Calculated properties

According to HSE06 on r2SCAN geometries, an O vacancy (charge +1; the missing O was bonded to 1 In and 2 Ga; nearest metals Ga at 1.7 Å, In at 1.8 Å, Ga at 2.5 Å, Zn at 3.4 Å and In at 3.4 Å) in amorphous InGaZnO4 with a low mass density of 5.53 g cm⁻³ (remark: not checked against measurements; a learned potential made the glass; this form is never the stable one in HSE06) has an In, Ga and H hyperfine-induced ESR width (SD of the full spectrum about its centre) of 144.6 mT, a square root of the second central moment of the full EPR spectrum due to In, Ga and H hyperfine interactions without the nucleus contributing most of 49.1 mT and a normalized participation ratio of the spin density (~170-atom cell) of 0.046.